DFT results

Task: estimate the r2SCAN result for Ti4FePt5 (space group P4/mmm).
Answer: unscreened free-electron (Drude) plasma energy 4.77 eV, lowest of the three principal unscreened plasma energies 3.26 eV, lowest bulk plasmon energy 11.58 eV, fraction of incident sunlight absorbed by an opaque specimen 42 %, luminous transmittance T_lum for a 10 nm thin film 26 % and width of the energy range where the principal components of Re ε differ in sign 0.00 eV